DFT results

* Nb2VCN2 (space group I4/mmm), (110) surface, 4.3 Å film: r2SCAN meta-GGA density of states within about 0.2 eV of the Fermi level 0.540 states/eV per atom
* (100) monoclinic NiPtGeSi surface (space group P2$_1$, no. 4), 4.9 Å thick layer: AM05 density of states within about 0.2 eV of the Fermi level 0.359 states/eV per atom
* B2CTe (space group P3m1): DFT-LDA density of states within about 0.2 eV of the Fermi level 0.258 states/eV per atom, mean Fermi velocity 6.336 10⁵ m/s
* hexagonal SnMn$_3$ (space group P6$_3$/mmc, no. 194): optB86b-vdW (remark: doubtful) density of states within about 0.2 eV of the Fermi level 0.952 states/eV per atom, spin polarisation near the Fermi level 4.86 %
* hcp Ag (space group P63/mmc), (0001) surface, 12.0 Å film: WC density of states within about 0.2 eV of the Fermi level 0.292 states/eV per atom
* PtTiSi$_2$, (010)-cut slab, roughly 9 angstroms thick, using the ordered phase's crystallographic axes, outermost silicon atoms replaced by aluminum: GGA-PBE density of states within about 0.2 eV of the Fermi level 0.611 states/eV per atom
* (001) orthorhombic Sn$_4$Pt surface (space group Ccce, no. 68), 9.6 Å thick layer: r2SCAN+SOC density of states within about 0.2 eV of the Fermi level 0.483 states/eV per atom
* (11$\bar{2}$0) hexagonal Nb$_3$CN$_2$ surface (space group P$\bar{6}$m2, no. 187), 6.0 Å thick layer: GGA-PBE density of states within about 0.2 eV of the Fermi level 0.613 states/eV per atom
* hexagonal Cu$_2$La (space group P6/mmm, no. 191): PBE+D4 density of states within about 0.2 eV of the Fermi level 0.585 states/eV per atom, mean Fermi velocity 5.514 10⁵ m/s
* (100) FeB-type TiSi surface, 16.1 Å thick layer: GGA-PBE density of states within about 0.2 eV of the Fermi level 0.492 states/eV per atom
* (110) monoclinic W$_6$C$_5$ surface (space group C2/m, no. 12), 8.7 Å thick layer: GGA-PBEsol density of states within about 0.2 eV of the Fermi level 0.371 states/eV per atom
* TiCrN2 (space group P4/mmm): GGA-PBEsol density of states within about 0.2 eV of the Fermi level 0.403 states/eV per atom, mean Fermi velocity 4.908 10⁵ m/s, spin polarisation near the Fermi level 5.66 %, largest spin moment on one atom 2.036 μB